Computed values

[r2SCAN] delafossite LuAgO2, (01-12) surface plane: surface formation energy = 0.8 J/m²
[r2SCAN+rVV10] CdGa2Se2S2 [C2, no. 5], (1 0 -1) surface plane: surface formation energy = 0.7 J/m²